Compound & System & Method & Remark & Result \\
\hline
atomic Al adsorbed on Al-terminated Al3Ti(110) precovered with 5.7 Al(CH3) per nm² & in-plane cell area 1.4 nm² & rev-vdW-DF2 & the layer rearranges into a lower form than its reference; the search may have missed a lower arrangement of the layer & nearest-neighbor distance from adsorbate Al to surface Al 2.70 Å \\
Al(EtCp) adsorbed on Al-terminated Ni2Al3(10-11) & - & rev-vdW-DF2 & - & nearest-neighbor distance from adsorbate Al to surface Al 2.69 Å; longest C-C bond length in the adsorbate 1.53 Å; maximum Al-C bond length within the adsorbate 2.38 Å \\
AlH3(N(CH3)3) adsorbed on Al-terminated γ-TiAl(110) precovered with 7.3 Br per nm² & in-plane cell area 1.37 nm² & rev-vdW-DF2 & the surface itself rearranges; the layer rearranges into a lower form than its reference; an adsorbed state may be short-lived; it may split as it lands; the layer has a lower arrangement that the search missed; may include a further rebuilding of the surface & nearest-neighbor distance from adsorbate Al to surface Al 2.88 Å; shortest interfacial H–Al bond, adsorbate H to surface Al 1.74 Å; intra-adsorbate Al–N bond length 2.07 Å; intra-adsorbate C–N bond length 1.49 Å; maximum Al-H bond length within the adsorbate 1.74 Å \\
Al(CH3)2Cl adsorbed on Al-terminated RuAl(100) precovered with 1.9 dmbd per nm² & 1.61 nm² cell, dmbd: 2,3-dimethylbutadiene & rev-vdW-DF2 & - & nearest-neighbor distance from adsorbate Al to surface Al 2.57 Å; shortest interfacial Al–Ru bond, adsorbate Al to surface Ru 2.59 Å; shortest interfacial C–Al bond, adsorbate C to surface Al 2.21 Å; shortest interfacial Cl–Al bond, adsorbate Cl to surface Al 2.40 Å; maximum Al-C bond length within the adsorbate 2.19 Å; intra-adsorbate Al–Cl bond length 2.38 Å \\
AlH(CH3)2 adsorbed on aluminum-terminated Al3Ta(110) after deposition of 17.2 at./nm² of aluminum & in-plane cell area 1.4 nm² & rev-vdW-DF2 & - & nearest-neighbor distance from adsorbate Al to surface Al 2.70 Å; shortest interfacial H–Al bond, adsorbate H to surface Al 1.75 Å; maximum Al-C bond length within the adsorbate 1.98 Å; intra-adsorbate Al–H bond length 1.75 Å \\
Al(CH3CH(CH2)CH3)2 adsorbed on Al-terminated NiAl(100) & - & rev-vdW-DF2 & some starts fell apart, so it may be short-lived & nearest-neighbor distance from adsorbate Al to surface Al 2.71 Å; shortest interfacial C–Al bond, adsorbate C to surface Al 2.13 Å; maximum Al-C bond length within the adsorbate 2.43 Å; longest C-C bond length in the adsorbate 1.54 Å \\